{"formula": "amorphous InGaZnO4", "case": "Zn atom (bonded to 4 O at 1.97 to 2.00 Å), defect-free, quenched sample 2", "xc": "HSE06 on r2SCAN geometries", "remark": "such values missed their lab check; a learned potential made the glass; the sign means little, as η is near 1", "⁶⁷Zn C_Q [MHz]": -9.3}